Computed values

tetragonal W3RuIr2(110) [P4/mmm], 7.8 Å film by r2SCAN+SOC -> electron work function 4.82 eV